## SrPbSe2 (R-3m)
r2SCAN+rVV10 results
shear modulus: 29 GPa
Young's modulus: 73 GPa

## titanium iridium oxide Ti₃IrO (Cmcm, No. 63)
DFT (r2SCAN) results
shear modulus: 95 GPa
Young's modulus: 248 GPa

## intermetallic PrMnNi₄ (Cmmm, No. 65)
DFT (r2SCAN) results
shear modulus: 58 GPa
Young's modulus: 152 GPa

## Cu2MgGeSe4 (Pmn21)
DFT (r2SCAN) results
shear modulus: 25 GPa
Young's modulus: 65 GPa

## radium hafnium sulfide RaHfS₃ (Pnma, No. 62)
r2SCAN+rVV10 results
shear modulus: 32 GPa
Young's modulus: 81 GPa

## bismuth niobium oxide BiNb₃O₁₀ (P-1, No. 2)
DFT (r2SCAN) results
shear modulus: 63 GPa
Young's modulus: 159 GPa

## SnAs2 (Pnnm)
DFT (r2SCAN) results
shear modulus: 23 GPa
Young's modulus: 61 GPa

## intermetallic NiHg₃ (P-3m1, No. 164)
DFT (r2SCAN) results
shear modulus: 18 GPa
Young's modulus: 49 GPa

## TaSeS₂ (P2₁/m, No. 11)
r2SCAN+D4 results
shear modulus: 32 GPa
Young's modulus: 80 GPa

## Ag3Ga2Te5 (Imm2)
DFT (r2SCAN) results
shear modulus: 13 GPa
Young's modulus: 36 GPa

## TeSO5 (P-1)
r2SCAN+D4 results
shear modulus: 25 GPa
Young's modulus: 63 GPa

## magnesium iron oxide Mg₃FeO₄ (Pm-3m, No. 221)
r2SCAN+U results
shear modulus: 84 GPa
Young's modulus: 217 GPa